According to HSE06 ΔSCF on r2SCAN+rVV10 geometries, a C atom (in C4H10Al; bonded to 2 H, C and Al; one of 2 alike) of reacted AlEt3 (split into C4H10Al (on Si) and C2H5 (on Si)) on clean Si(100)-p(2×2) with buckled dimers (θ = 0.85 nm⁻²) (remark: not checked against measurements; other products may be lower) has a core-level C 1s binding-energy shift (relative to C bonded to 2 H, C and Al in gaseous AlEt3) of -1.27 eV.
According to r2SCAN ΔSCF on r2SCAN+rVV10 geometries, a C atom (in C6H5CoO; bonded to O and Co, and to 3 Mo of the surface) of the adsorbed product of the step CoCp(CO)2 → Co(C5H5)(CO)* + CO* on clean (110) surface of molybdenum (θ = 0.89 nm⁻²) (remark: not checked against measurements; the product may have lower forms) has a core-level C 1s binding-energy shift (relative to C bonded to O and Co in gaseous CoCp(CO)2, after adding the adsorbate-free surface's work function) of -3.80 eV, an initial-state part of the C 1s shift (relative to C bonded to O and Co in gaseous CoCp(CO)2, after adding the adsorbate-free surface's work function) of -0.13 eV and a final-state (screening) part of the C 1s shift (relative to C bonded to O and Co in gaseous CoCp(CO)2, after adding the adsorbate-free surface's work function) of -3.67 eV.
At the r2SCAN ΔSCF on r2SCAN+rVV10 geometries level, a C atom (bonded to 3 C and Pt) of intact adsorbed Pt(MeCp)Me3 on O-covered Ir(111) (0.25 ML, fcc sites, 2×2) (θ = 0.98 nm⁻²) (remark: not checked against measurements) shows a core-level C 1s binding-energy shift (relative to C bonded to 3 C and Pt in gaseous Pt(MeCp)Me3, after adding the adsorbate-free surface's work function) of -0.09 eV, an initial-state part of the C 1s shift (relative to C bonded to 3 C and Pt in gaseous Pt(MeCp)Me3, after adding the adsorbate-free surface's work function) of 1.70 eV and a final-state (screening) part of the C 1s shift (relative to C bonded to 3 C and Pt in gaseous Pt(MeCp)Me3, after adding the adsorbate-free surface's work function) of -1.79 eV.
According to PBEsol ΔSCF on r2SCAN+rVV10 geometries, a C atom (in C4H9O; bonded to 3 H and C) of reacted butanal (turned into C4H9O (with H from the slab, on Ru)) on Ru(0001) slab with H adatoms in threefold fcc sites at full monolayer coverage (θ = 0.99 nm⁻²) (remark: not checked against measurements; other products may be lower; the hole is probably overscreened in this small cell) has a core-level C 1s binding-energy shift (relative to C bonded to 3 H and C in gaseous butanal, after adding the adsorbate-free surface's work function) of -1.03 eV.
At the r2SCAN ΔSCF on r2SCAN+rVV10 geometries level, a C atom (in a molecule with no bond to the surface; bonded to 2 H and 2 C) of intact adsorbed EtCOOH on α-cristobalite SiO2 (101) with silanol number α_OH = 4.9 nm⁻² (single silanols) (θ = 0.61 nm⁻²) (remark: not checked against measurements) shows a core-level C 1s binding-energy shift (relative to C bonded to 2 H and 2 C in gaseous EtCOOH) of -0.31 eV, an initial-state part of the C 1s shift (relative to C bonded to 2 H and 2 C in gaseous EtCOOH) of 0.38 eV and a final-state (screening) part of the C 1s shift (relative to C bonded to 2 H and 2 C in gaseous EtCOOH) of -0.69 eV.
According to r2SCAN ΔSCF on r2SCAN+rVV10 geometries, a C atom (in C11H22HfN3; bonded to H and 2 C, and to Al and Ru of the surface) of reacted HfCp(NMe2)3 (split into C11H22HfN3 (on Al and Ru) and H (on Ru)) on clean (110)-oriented RuAl surface (θ = 1.00 nm⁻²) (remark: not checked against measurements; other products may be lower) has a core-level C 1s binding-energy shift (relative to C bonded to H, 2 C and Hf in gaseous HfCp(NMe2)3, after adding the adsorbate-free surface's work function) of -0.76 eV, an initial-state part of the C 1s shift (relative to C bonded to H, 2 C and Hf in gaseous HfCp(NMe2)3, after adding the adsorbate-free surface's work function) of 1.88 eV and a final-state (screening) part of the C 1s shift (relative to C bonded to H, 2 C and Hf in gaseous HfCp(NMe2)3, after adding the adsorbate-free surface's work function) of -2.64 eV.
At the PBEsol ΔSCF on r2SCAN+rVV10 geometries level, a C atom (in C4H12HfN2; bonded to 3 H and N; one of 4 alike) of the adsorbed product of the step O-H* + O-Hf(NMe2)3* → (O)2Hf(NMe2)2* + HNMe2 (earlier: Hf(NMe2)4 binds at O-H and loses NMe2 as HNMe2) on La2O3(0001) (hexagonal, hydroxylated, 10.0 OH/nm²) (θ = 0.83 nm⁻²) (remark: not checked against measurements; one of several forms of this termination; the surface is metastable, as it has a lower form; the product may have lower forms; a little less sure, as it converged slowly) shows a core-level C 1s binding-energy shift (relative to C bonded to 3 H and N in gaseous Hf(NMe2)4) of -1.71 eV.
According to HSE06 ΔSCF on r2SCAN+rVV10 geometries, a C atom (bonded to 2 O, and to O of the surface) of intact adsorbed CO2 on bare α-Al2O3(0001) (coverage 0.73 per nm²) (remark: not checked against measurements; less sure, as electrons probably drifted into a level that the hole pulls down) has a core-level C 1s binding-energy shift (relative to C bonded to 2 O in gaseous CO2) of -1.77 eV.
According to r2SCAN ΔSCF on r2SCAN+rVV10 geometries, a C atom (in C2F3O2; bonded to 3 F and C) of the adsorbed product of the step OH* + CF3COOH → O2CCF3* + H2O on hydroxylated monoclinic HfO2(-111), with 2.3 terminal OH and 2.3 bridging OH per nm² (coverage 0.76 per nm²) (remark: not checked against measurements; the product may have lower forms) has a core-level C 1s binding-energy shift (relative to C bonded to 3 F and C in gaseous CF3COOH) of -1.52 eV, an initial-state part of the C 1s shift (relative to C bonded to 3 F and C in gaseous CF3COOH) of -0.36 eV and a final-state (screening) part of the C 1s shift (relative to C bonded to 3 F and C in gaseous CF3COOH) of -1.16 eV.
According to PBEsol ΔSCF on r2SCAN+rVV10 geometries, a C atom (in C4H9S; bonded to 2 H and 2 C; one of 2 alike) of reacted BuSH (split into C4H9S (on Zr) and H (on O)) on hydroxylated m-ZrO2(-111) at a bridging OH coverage of 4.5 nm⁻² (θ = 0.75 nm⁻²) (remark: not checked against measurements; other products may be lower) has a core-level C 1s binding-energy shift (relative to C bonded to 2 H and 2 C in gaseous BuSH, 1.52 and 1.53 Å from its heavy neighbours) of -1.52 eV.
According to PBEsol ΔSCF on r2SCAN+rVV10 geometries, a C atom (in C5H7O2; bonded to O and 2 C, and to N of the surface; one of 2 alike) of reacted acetylacetone (enol) (split into C5H7O2 (on N and Si) and H (on N)) on clean β-Si3N4(0001) surface (θ = 0.67 nm⁻²) (remark: not checked against measurements; the surface is metastable, as it has a lower form; other products may be lower) has a core-level C 1s binding-energy shift (relative to C bonded to O and 2 C in gaseous Hacac, 1.25, 1.43 and 1.50 Å from its heavy neighbours) of 0.35 eV.
According to r2SCAN ΔSCF on r2SCAN+rVV10 geometries, a C atom (in C2H5S; bonded to 2 H, C and S) of the adsorbed product of the step OH* + EtSH → SEt* + H2O on (111) facet of In2O3 in the bixbyite structure, hydroxylated to 3.4 bridging OH per nm² (θ = 0.56 nm⁻²) (remark: not checked against measurements; the product may have lower forms) has a core-level C 1s binding-energy shift (relative to C bonded to 2 H, C and S in gaseous EtSH) of -1.91 eV, an initial-state part of the C 1s shift (relative to C bonded to 2 H, C and S in gaseous EtSH) of -0.40 eV and a final-state (screening) part of the C 1s shift (relative to C bonded to 2 H, C and S in gaseous EtSH) of -1.51 eV.
At the PBEsol ΔSCF on r2SCAN+rVV10 geometries level, a C atom (in C2H7InNO; bonded to 3 H and N; one of 2 alike) of the adsorbed product of the step O-In(NMe2)2* + H2O → O-In(NMe2)(OH)* + HNMe2 (earlier: In(NMe2)3 monomer binds at O-H and loses NMe2 as HNMe2) on amorphous InGaZnO4 surface at a coverage of 6.9 OH per nm² (θ = 0.86 nm⁻²) (remark: not checked against measurements; one small patch, and a learned potential made the glass; the surface is metastable, as it has a lower form; the product may have lower forms) shows a core-level C 1s binding-energy shift (relative to C bonded to 3 H and N in gaseous In(NMe2)3) of -0.26 eV.
According to PBEsol ΔSCF on r2SCAN+rVV10 geometries, a C atom (bonded to 3 F and C) of intact adsorbed CF3COOH on clean (111) surface of rhodium (θ = 1.01 nm⁻²) (remark: not checked against measurements) has a core-level C 1s binding-energy shift (relative to C bonded to 3 F and C in gaseous CF3COOH, after adding the adsorbate-free surface's work function) of -2.78 eV.
According to PBEsol ΔSCF on r2SCAN+rVV10 geometries, a C atom (in C4H12NSi; bonded to 3 H and N; one of 2 alike) of reacted SiMe2(NMe2)2 (split into C4H12NSi (on Al and N) and C2H6N (on Al)) on clean (10-10)-oriented AlN surface (θ = 1.08 nm⁻²) (remark: not checked against measurements; other products may be lower) has a core-level C 1s binding-energy shift (relative to C bonded to 3 H and N in gaseous SiMe2(NMe2)2) of -0.12 eV.
According to r2SCAN ΔSCF on r2SCAN+rVV10 geometries, a C atom (in C10H10Hf; bonded to H, 2 C and Hf, and to W of the surface) of reacted HfCp2Me2 (split into C10H10Hf (on W) and 2 × CH3 (on W)) on bare W(110) (coverage 0.88 per nm²) (remark: not checked against measurements; other products may be lower) has a core-level C 1s binding-energy shift (relative to C bonded to H, 2 C and Hf in gaseous HfCp2Me2, after adding the adsorbate-free surface's work function) of -0.48 eV, an initial-state part of the C 1s shift (relative to C bonded to H, 2 C and Hf in gaseous HfCp2Me2, after adding the adsorbate-free surface's work function) of 1.89 eV and a final-state (screening) part of the C 1s shift (relative to C bonded to H, 2 C and Hf in gaseous HfCp2Me2, after adding the adsorbate-free surface's work function) of -2.37 eV.